Calculated properties

- 3C-SiC: PBE+D3(BJ) energy relative to the P63/mmc structure -615.4 meV/atom
- beta-tin Ge [I4₁/amd, #141]: r²SCAN (remark: doubtful: it includes the strain energy of another functional's geometry) energy relative to the P63/mmc structure 344.5 meV/atom
- BaCO₃ [C2/m, #12]: PBE energy relative to the P63/mmc structure -73.58 meV/atom
- CuSe [P6₃/mmc, #194], NiAs-type input structure: MACE-MPA-0 (machine-learned potential) energy relative to the P63/mmc structure 70.79 meV/atom
- anticotunnite Na₂S: PBE+D4 energy relative to the P63/mmc structure -58.69 meV/atom
- TiGe [P63/mmc], started as NiAs type: r²SCAN energy relative to the P63/mmc structure -259.8 meV/atom
- AlN [Fm-3m]: revPBE (remark: doubtful: it includes the strain energy of another functional's geometry) energy relative to the P63/mmc structure 63.78 meV/atom
- BN [Fmm2, #42]: rev-vdW-DF2 energy relative to the P63/mmc structure -0.01 meV/atom
- ZnS [P6₃/mmc, #194], NiAs-type input structure: PBE+D3(BJ) energy relative to the P63/mmc structure 11.28 meV/atom
- FeSe [P6₃mc, #186]: LDA (remark: doubtful: it includes the strain energy of another functional's geometry) energy relative to the P63/mmc structure 144.4 meV/atom
- cubic SrTiO3 [Pm-3m]: revTPSS energy relative to the P63/mmc structure -47.36 meV/atom
- CuS [F-43m, #216]: r²SCAN (remark: doubtful: it includes the strain energy of another functional's geometry) energy relative to the P63/mmc structure 15.44 meV/atom
- rock-salt GeC [Fm-3m]: r²SCAN (remark: doubtful: it includes the strain energy of another functional's geometry) energy relative to the P63/mmc structure 406.6 meV/atom
- NiAs [F-43m, #216]: PBEsol (remark: doubtful: it includes the strain energy of another functional's geometry) energy relative to the P63/mmc structure 405.0 meV/atom
- cubic BaZrO₃, Amm2 symmetry before relaxation: BLYP (remark: doubtful: it includes the strain energy of another functional's geometry) energy relative to the P63/mmc structure -50.25 meV/atom
- InS [P6₃/mmc, #194], input structure: wurtzite (B4): rev-vdW-DF2 (remark: doubtful: it includes the strain energy of another functional's geometry) energy relative to the P63/mmc structure 189.8 meV/atom
- δ′-NbN [P63/mmc], started as NiAs type: LDA (remark: doubtful: it includes the strain energy of another functional's geometry) energy relative to the P63/mmc structure 124.9 meV/atom
- ZrAs [P6₃/mmc, #194], NiAs-type input structure: r²SCAN (remark: doubtful: it includes the strain energy of another functional's geometry) energy relative to the P63/mmc structure 66.76 meV/atom
- HfN [P6₃/mmc, #194], NiAs-type input structure: PET-OMAD-S (machine-learned potential) energy relative to the P63/mmc structure 322.7 meV/atom
- Ag: EAM (force field) energy relative to the P63/mmc structure -0.74 meV/atom
- TiP [P-6m2]: LDA (VWN) (remark: doubtful: it includes the strain energy of another functional's geometry) energy relative to the P63/mmc structure 84.87 meV/atom
- CrSb [Cmcm, #63]: MS2 (remark: doubtful: it includes the strain energy of another functional's geometry) energy relative to the P63/mmc structure 0.52 meV/atom
- PdSb [F-43m, #216]: PBE (remark: doubtful: it includes the strain energy of another functional's geometry) energy relative to the P63/mmc structure 399.1 meV/atom
- 3R graphite (C), input structure: variant 2 in space group R-3m: rev-vdW-DF2 energy relative to the P63/mmc structure 0.15 meV/atom